Simulation summary

Crystal; Space group; Functional; net magnetization [μB/atom]
hexagonal LaYbIn4; P-6m2, hexagonal; DFT (PBE); 0.00
LiNb2B2; P4/mbm; r2SCAN meta-GGA; 0.00